DFT results

When holes in La2MgZnS5 (space group Cmc21, no. 36) is calculated with r²SCAN with spin–orbit coupling, the Seebeck coefficient (1e+18 cm⁻³ doping, 900 K) is 692 μV/K, the Seebeck coefficient (1e+19 cm⁻³ doping, 900 K) is 495 μV/K, the Seebeck coefficient (1e+20 cm⁻³ doping, 900 K) is 302 μV/K and the Seebeck coefficient (1e+21 cm⁻³ doping, 900 K) is 131 μV/K.
When holes in CuMg2GaSe4 (space group I-42m, no. 121) is calculated with r²SCAN with spin–orbit coupling, the Seebeck coefficient (1e+18 cm⁻³ doping, 900 K) is 820 μV/K, the Seebeck coefficient (1e+19 cm⁻³ doping, 900 K) is 627 μV/K, the Seebeck coefficient (1e+20 cm⁻³ doping, 900 K) is 430 μV/K and the Seebeck coefficient (1e+21 cm⁻³ doping, 900 K) is 238 μV/K.
We ran r²SCAN with spin–orbit coupling on electrons in RbErS2 (space group R-3m) and found that its Seebeck coefficient (1e+18 cm⁻³ doping, 900 K) is -674 μV/K, its Seebeck coefficient (1e+19 cm⁻³ doping, 900 K) is -476 μV/K, its Seebeck coefficient (1e+20 cm⁻³ doping, 900 K) is -282 μV/K and its Seebeck coefficient (1e+21 cm⁻³ doping, 900 K) is -114 μV/K.
We ran r²SCAN with spin–orbit coupling on holes in n = 3 Ruddlesden–Popper Sr4Ti3O10 and found that its Seebeck coefficient (1e+18 cm⁻³ doping, 900 K) is 838 μV/K, its Seebeck coefficient (1e+19 cm⁻³ doping, 900 K) is 640 μV/K, its Seebeck coefficient (1e+20 cm⁻³ doping, 900 K) is 442 μV/K and its Seebeck coefficient (1e+21 cm⁻³ doping, 900 K) is 245 μV/K.
We ran HSE06 with spin–orbit coupling on holes in InSnSbSe (space group R3m, no. 160) and found that its Seebeck coefficient (1e+18 cm⁻³ doping, 900 K) is 21 μV/K, its Seebeck coefficient (1e+19 cm⁻³ doping, 900 K) is 26 μV/K, its Seebeck coefficient (1e+20 cm⁻³ doping, 900 K) is 65 μV/K and its Seebeck coefficient (1e+21 cm⁻³ doping, 900 K) is 64 μV/K.
We ran HSE06 with spin–orbit coupling on electrons in Hg2ZnS3 (space group Cmc21, no. 36) and found that its Seebeck coefficient (1e+18 cm⁻³ doping, 900 K) is -374 μV/K, its Seebeck coefficient (1e+19 cm⁻³ doping, 900 K) is -189 μV/K and its Seebeck coefficient (1e+20 cm⁻³ doping, 900 K) is -66 μV/K.
We ran HSE06 with spin–orbit coupling on holes in CaTiO3 (space group Cmcm, no. 63) and found that its Seebeck coefficient (1e+18 cm⁻³ doping, 900 K) is 778 μV/K, its Seebeck coefficient (1e+19 cm⁻³ doping, 900 K) is 580 μV/K, its Seebeck coefficient (1e+20 cm⁻³ doping, 900 K) is 382 μV/K and its Seebeck coefficient (1e+21 cm⁻³ doping, 900 K) is 197 μV/K.
When electrons in Ba2ZnAs2 (space group Ibam, no. 72) is calculated with HSE06 with spin–orbit coupling, the Seebeck coefficient (1e+18 cm⁻³ doping, 900 K) is -605 μV/K, the Seebeck coefficient (1e+19 cm⁻³ doping, 900 K) is -447 μV/K, the Seebeck coefficient (1e+20 cm⁻³ doping, 900 K) is -266 μV/K and the Seebeck coefficient (1e+21 cm⁻³ doping, 900 K) is -133 μV/K.
We ran HSE06 with spin–orbit coupling on holes in Cu2GaAlS4 (space group I-4) and found that its Seebeck coefficient (1e+18 cm⁻³ doping, 900 K) is 762 μV/K, its Seebeck coefficient (1e+19 cm⁻³ doping, 900 K) is 564 μV/K, its Seebeck coefficient (1e+20 cm⁻³ doping, 900 K) is 369 μV/K and its Seebeck coefficient (1e+21 cm⁻³ doping, 900 K) is 190 μV/K.
When holes in Sr3Co(CN)3 (space group P63/m, no. 176) is calculated with HSE06 with spin–orbit coupling, the Seebeck coefficient (1e+18 cm⁻³ doping, 900 K) is 815 μV/K, the Seebeck coefficient (1e+19 cm⁻³ doping, 900 K) is 618 μV/K, the Seebeck coefficient (1e+20 cm⁻³ doping, 900 K) is 420 μV/K and the Seebeck coefficient (1e+21 cm⁻³ doping, 900 K) is 217 μV/K.
We ran r²SCAN with spin–orbit coupling on electrons in ZnSe (space group R3m, no. 160) and found that its Seebeck coefficient (1e+18 cm⁻³ doping, 900 K) is -380 μV/K, its Seebeck coefficient (1e+19 cm⁻³ doping, 900 K) is -194 μV/K and its Seebeck coefficient (1e+20 cm⁻³ doping, 900 K) is -66 μV/K.
We ran HSE06 with spin–orbit coupling on electrons in Pb2ZrTiO6 (space group Cm) and found that its Seebeck coefficient (1e+18 cm⁻³ doping, 900 K) is -655 μV/K, its Seebeck coefficient (1e+19 cm⁻³ doping, 900 K) is -457 μV/K, its Seebeck coefficient (1e+20 cm⁻³ doping, 900 K) is -266 μV/K and its Seebeck coefficient (1e+21 cm⁻³ doping, 900 K) is -110 μV/K.
When electrons in rock-salt AgF is calculated with r²SCAN with spin–orbit coupling (remark: The undoped crystal's own electrons and holes change the coefficient by 10 μV/K or more up to 10²⁰ per cm³ at 300 K, up to 10²⁰ at 600 K and up to 10²⁰ at 900 K, and the second set's often at heavier doping and lower temperature too. Those values, of which some even have their sign reversed, hang on the overlap, and on giving electrons and holes the same relaxation time. r2SCAN can close a real gap. HSE06 gives these bands a gap of 1.31 eV), the Seebeck coefficient (1e+18 cm⁻³ doping, 900 K) is 10 μV/K, the Seebeck coefficient (1e+19 cm⁻³ doping, 900 K) is 8 μV/K and the Seebeck coefficient (1e+20 cm⁻³ doping, 900 K) is -12 μV/K.
When holes in Cs3VO(CO3)(O2)2 (space group Cm, no. 8) is calculated with HSE06 with spin–orbit coupling (remark: The holes are so heavy that they may hop rather than move in bands, which the calculation assumes), the Seebeck coefficient (1e+18 cm⁻³ doping, 900 K) is 790 μV/K, the Seebeck coefficient (1e+19 cm⁻³ doping, 900 K) is 592 μV/K, the Seebeck coefficient (1e+20 cm⁻³ doping, 900 K) is 393 μV/K and the Seebeck coefficient (1e+21 cm⁻³ doping, 900 K) is 187 μV/K.
When holes in Ba8Bi4O17 (space group P1) is calculated with HSE06 with spin–orbit coupling, the Seebeck coefficient (1e+18 cm⁻³ doping, 900 K) is 574 μV/K, the Seebeck coefficient (1e+19 cm⁻³ doping, 900 K) is 375 μV/K, the Seebeck coefficient (1e+20 cm⁻³ doping, 900 K) is 178 μV/K and the Seebeck coefficient (1e+21 cm⁻³ doping, 900 K) is 12 μV/K.
We ran HSE06 with spin–orbit coupling on holes in monoclinic SiP2O7 (space group P21/c) (remark: The holes are so heavy that they may hop rather than move in bands, which the calculation assumes) and found that its Seebeck coefficient (1e+18 cm⁻³ doping, 900 K) is 790 μV/K, its Seebeck coefficient (1e+19 cm⁻³ doping, 900 K) is 591 μV/K, its Seebeck coefficient (1e+20 cm⁻³ doping, 900 K) is 392 μV/K and its Seebeck coefficient (1e+21 cm⁻³ doping, 900 K) is 190 μV/K.
We ran r²SCAN with spin–orbit coupling on holes in MgHfO3 (space group R-3) and found that its Seebeck coefficient (1e+18 cm⁻³ doping, 900 K) is 906 μV/K, its Seebeck coefficient (1e+19 cm⁻³ doping, 900 K) is 708 μV/K, its Seebeck coefficient (1e+20 cm⁻³ doping, 900 K) is 510 μV/K and its Seebeck coefficient (1e+21 cm⁻³ doping, 900 K) is 311 μV/K.
When electrons in CsAs3O8 (space group C2/c, no. 15) is calculated with HSE06 with spin–orbit coupling, the Seebeck coefficient (1e+18 cm⁻³ doping, 900 K) is -546 μV/K, the Seebeck coefficient (1e+19 cm⁻³ doping, 900 K) is -349 μV/K and the Seebeck coefficient (1e+20 cm⁻³ doping, 900 K) is -166 μV/K.
We ran HSE06 with spin–orbit coupling on electrons in Ba3V4O13 (space group C2/c, no. 15) (remark: The electrons are so heavy that they may hop rather than move in bands, which the calculation assumes) and found that its Seebeck coefficient (1e+18 cm⁻³ doping, 900 K) is -764 μV/K, its Seebeck coefficient (1e+19 cm⁻³ doping, 900 K) is -565 μV/K, its Seebeck coefficient (1e+20 cm⁻³ doping, 900 K) is -366 μV/K and its Seebeck coefficient (1e+21 cm⁻³ doping, 900 K) is -158 μV/K.
We ran HSE06 with spin–orbit coupling on electrons in Ca2CdP2 (space group Cmc21, no. 36) and found that its Seebeck coefficient (1e+18 cm⁻³ doping, 900 K) is -657 μV/K, its Seebeck coefficient (1e+19 cm⁻³ doping, 900 K) is -459 μV/K, its Seebeck coefficient (1e+20 cm⁻³ doping, 900 K) is -269 μV/K and its Seebeck coefficient (1e+21 cm⁻³ doping, 900 K) is -111 μV/K.
When electrons in kesterite-type Cu2ZnGeSe4 is calculated with r²SCAN with spin–orbit coupling (remark: The undoped crystal's own electrons and holes change the coefficient by 10 μV/K or more up to 10¹⁸ per cm³ at 600 K and up to 10¹⁹ at 900 K, and the second set's often at heavier doping and lower temperature too. Those values hang on the gap, and on giving electrons and holes the same relaxation time. r2SCAN usually makes a gap too narrow. HSE06 gives these bands a gap of 0.99 eV), the Seebeck coefficient (1e+18 cm⁻³ doping, 900 K) is -143 μV/K, the Seebeck coefficient (1e+19 cm⁻³ doping, 900 K) is -216 μV/K and the Seebeck coefficient (1e+20 cm⁻³ doping, 900 K) is -169 μV/K.
When holes in Li2CuAs (space group P63/mmc, no. 194) is calculated with HSE06 with spin–orbit coupling, the Seebeck coefficient (1e+18 cm⁻³ doping, 900 K) is 45 μV/K, the Seebeck coefficient (1e+19 cm⁻³ doping, 900 K) is 46 μV/K, the Seebeck coefficient (1e+20 cm⁻³ doping, 900 K) is 55 μV/K and the Seebeck coefficient (1e+21 cm⁻³ doping, 900 K) is 61 μV/K.
When electrons in Cu3AsS4 (space group Pmn21, no. 31) is calculated with r²SCAN with spin–orbit coupling (remark: The undoped crystal's own electrons and holes change the coefficient by 10 μV/K or more up to 10¹⁸ per cm³ at 300 K, up to 10¹⁹ at 600 K and up to 10²⁰ at 900 K, and the second set's often at heavier doping and lower temperature too. Those values hang on the gap, and on giving electrons and holes the same relaxation time. r2SCAN usually makes a gap too narrow. HSE06 gives these bands a gap of 0.94 eV), the Seebeck coefficient (1e+18 cm⁻³ doping, 900 K) is -34 μV/K, the Seebeck coefficient (1e+19 cm⁻³ doping, 900 K) is -56 μV/K, the Seebeck coefficient (1e+20 cm⁻³ doping, 900 K) is -183 μV/K and the Seebeck coefficient (1e+21 cm⁻³ doping, 900 K) is -128 μV/K.
When electrons in chalcopyrite AgGaTe2 is calculated with r²SCAN with spin–orbit coupling (remark: The undoped crystal's own electrons and holes change the coefficient by 10 μV/K or more up to 10¹⁸ per cm³ at 900 K, and the second set's often at heavier doping and lower temperature too. Those values hang on the gap, and on giving electrons and holes the same relaxation time. r2SCAN usually makes a gap too narrow. HSE06 gives these bands a gap of 1.05 eV), the Seebeck coefficient (1e+18 cm⁻³ doping, 900 K) is -322 μV/K, the Seebeck coefficient (1e+19 cm⁻³ doping, 900 K) is -179 μV/K and the Seebeck coefficient (1e+20 cm⁻³ doping, 900 K) is -122 μV/K.
When electrons in SrSeO3 (space group P21/m, no. 11) is calculated with r²SCAN with spin–orbit coupling, the Seebeck coefficient (1e+18 cm⁻³ doping, 900 K) is -770 μV/K, the Seebeck coefficient (1e+19 cm⁻³ doping, 900 K) is -572 μV/K, the Seebeck coefficient (1e+20 cm⁻³ doping, 900 K) is -374 μV/K and the Seebeck coefficient (1e+21 cm⁻³ doping, 900 K) is -182 μV/K.
We ran r²SCAN with spin–orbit coupling on electrons in Y2GeTaN5 (space group Cmc21, no. 36) (remark: The undoped crystal's own electrons and holes change the coefficient by 10 μV/K or more up to 10¹⁹ per cm³ at 900 K, and the second set's often at heavier doping and lower temperature too. Those values hang on the gap, and on giving electrons and holes the same relaxation time. r2SCAN usually makes a gap too narrow. HSE06 gives these bands a gap of 1.14 eV) and found that its Seebeck coefficient (1e+18 cm⁻³ doping, 900 K) is -288 μV/K, its Seebeck coefficient (1e+19 cm⁻³ doping, 900 K) is -352 μV/K and its Seebeck coefficient (1e+20 cm⁻³ doping, 900 K) is -184 μV/K.
When electrons in Mg2ZnTeO6 (space group R3, no. 146) is calculated with r²SCAN with spin–orbit coupling, the Seebeck coefficient (1e+18 cm⁻³ doping, 900 K) is -515 μV/K, the Seebeck coefficient (1e+19 cm⁻³ doping, 900 K) is -319 μV/K and the Seebeck coefficient (1e+20 cm⁻³ doping, 900 K) is -142 μV/K.
We ran r²SCAN with spin–orbit coupling on holes in Y2SiO4Se (space group Pbcm) and found that its Seebeck coefficient (1e+18 cm⁻³ doping, 900 K) is 746 μV/K, its Seebeck coefficient (1e+19 cm⁻³ doping, 900 K) is 547 μV/K, its Seebeck coefficient (1e+20 cm⁻³ doping, 900 K) is 348 μV/K and its Seebeck coefficient (1e+21 cm⁻³ doping, 900 K) is 143 μV/K.
When electrons in SrMg3Si2 (space group C2/m) is calculated with HSE06 with spin–orbit coupling, the Seebeck coefficient (1e+18 cm⁻³ doping, 900 K) is 39 μV/K, the Seebeck coefficient (1e+19 cm⁻³ doping, 900 K) is 39 μV/K, the Seebeck coefficient (1e+20 cm⁻³ doping, 900 K) is 40 μV/K and the Seebeck coefficient (1e+21 cm⁻³ doping, 900 K) is 60 μV/K.
When holes in CaBi6V4O20 (space group P-1, no. 2) is calculated with HSE06 with spin–orbit coupling, the Seebeck coefficient (1e+18 cm⁻³ doping, 900 K) is 740 μV/K, the Seebeck coefficient (1e+19 cm⁻³ doping, 900 K) is 542 μV/K, the Seebeck coefficient (1e+20 cm⁻³ doping, 900 K) is 343 μV/K and the Seebeck coefficient (1e+21 cm⁻³ doping, 900 K) is 141 μV/K.
When holes in Ca2MgBi2 (space group Cmc21, no. 36) is calculated with r²SCAN with spin–orbit coupling (remark: The undoped crystal's own electrons and holes change the coefficient by 10 μV/K or more up to 10¹⁸ per cm³ at 300 K, up to 10¹⁹ at 600 K and up to 10¹⁹ at 900 K, and the second set's often at heavier doping and lower temperature too. Those values, of which some even have their sign reversed, hang on the gap, and on giving electrons and holes the same relaxation time. r2SCAN usually makes a gap too narrow. HSE06 gives these bands a gap of 0.20 eV), the Seebeck coefficient (1e+18 cm⁻³ doping, 900 K) is -9 μV/K, the Seebeck coefficient (1e+19 cm⁻³ doping, 900 K) is 77 μV/K and the Seebeck coefficient (1e+20 cm⁻³ doping, 900 K) is 135 μV/K.
We ran HSE06 with spin–orbit coupling on holes in Y6PdBr10 (space group P-1, no. 2) and found that its Seebeck coefficient (1e+18 cm⁻³ doping, 900 K) is -201 μV/K, its Seebeck coefficient (1e+19 cm⁻³ doping, 900 K) is 303 μV/K, its Seebeck coefficient (1e+20 cm⁻³ doping, 900 K) is 292 μV/K and its Seebeck coefficient (1e+21 cm⁻³ doping, 900 K) is 106 μV/K.